DFT results

rock-salt KF
functional: DFT-r2SCAN
enthalpy of formation: -2.93 eV/atom
observed: formation enthalpy = -134.46 kcal/mol (rock-salt)